| Crystal | Space group | Functional | Piezoelectric d coefficient for hydrostatic loading [pC/N] | Minimum principal converse piezoelectric coefficient d with the field along the polar axis [pC/N] | max. piezoelectric shear coefficient d_shear [pC/N] | Maximum thickness-shear electromechanical coupling coefficient k² [%] |
|---|---|---|---|---|---|---|
| rhombohedral potassium strontium fluoride (KSrF3) | R3c | DFT (r2SCAN) | 0.2 | -3.1 | 6.8 | 1.2 |